{"compound": "Mg3GeSe4", "space_group": "I4/mmm", "method": "r2SCAN+rVV10", "volume [Å³/atom]": 20.8}